Formula; Case; Functional; Remark; Result
the gas-phase reaction MoCpMe(CO)3 + SiH4 → MoCpH(CO)3 + SiH3Me; -; ωB97M(2)//PBE0-D3(BJ); not checked against measurements; reaction enthalpy at 298 K -72.7 kJ/mol
tetragonal rutile SnO2; tin-site iron (Fe_Sn), charge +1, spin 3/2, about D2h symmetry, nucleus: O with 1 Fe at 1.90 Å and 2 Sn at 2.12 to 2.15 Å, 1.9 Å from the atom with the most spin, mean of 4 alike; PBEsol on HSE06 geometries; the ground state is unsure; "isotropic ¹⁷O hyperfine coupling a -3.27 MHz; axial ¹⁷O hyperfine coupling b (A∥ = a + 2b) 4.71 MHz; quadrupole coupling eQVzz/h of ¹⁷O 6.43 MHz; net spin on the atom (in its Voronoi cell) 0.095 electrons"
Ba-substituted perovskite SrTiO3 (1 Ba on Sr sites per 4 formula units); (001) film at -1% biaxial strain, space group Cmm2, pseudocubic axes a ≤ b; DFT-LDA; "the same calculation in r2SCAN+rVV10 missed its lab check; for one orientation of the dopants; the cell is polar, so this may be a frozen ferroelectric's response; r2SCAN+rVV10 missed a lab check of how strain shifts anatase's soft mode; omits the quantum motion that keeps real SrTiO3 non-polar"; "soft-mode frequency along a 107 cm-1; soft-mode frequency along b 45 cm-1; soft-mode frequency along c 59 cm-1; soft-mode share of the ionic permittivity along a 0.63; soft-mode share of the ionic permittivity along b 0.28; soft-mode share of the ionic permittivity along c 0.24"
Ru_5 on clean AlN(10-10); unreacted on the surface; GGA-PBEsol; "the same calculation in r2SCAN+rVV10 missed its lab check; a larger cell may hold a lower, longer shape"; energy of the heaped or upright form less the flat-lying form 0.37 eV
cyclo[CH(SiH2)CHCHCHCH]* decomposition to adsorbed cyclopentadienyl and SiH2* over Si-terminated tetragonal MoSi2(112); -; optB88-vdW//rev-vdW-DF2; "the same calculation in rev-vdW-DF2 missed its lab check; the surface itself rearranges; no saddle, as the path falls straight to the products"; energy of the proposed path's top above the adsorbed reactant 0.95 eV
an isolated pair of neutral Zn and Pb atoms; lowest electronic state found, relative to the separate atoms; scalar-relativistic MP2; "not checked against measurements; lacks spin-orbit coupling, which matters here"; "interaction energy (1.8 Å apart) 5.507 eV; interaction energy (2 Å apart) 1.900 eV; interaction energy (2.2 Å apart) 0.359 eV; interaction energy (2.4 Å apart) -0.251 eV"
gaseous In(OMe)2⁺; singlet, cation of: dimethoxoindium; ωB97X-D3(BJ); -; zero-point energy 2.279 eV
dissociation of adsorbed RuOF into adsorbed RuO and F on B-precovered Ru(0001) (23.6 B atoms per nm²); 1.02 nm² surface supercell; rev-vdW-DF2; "this method missed its lab check on clean surfaces' barriers; the surface itself rearranges; the layer rearranges into a lower form than its reference; the layer has a lower arrangement that the search missed; the search may have missed a lower arrangement of the layer; only an estimate, as no saddle converged"; reverse activation barrier from the separately adsorbed products 0.82 eV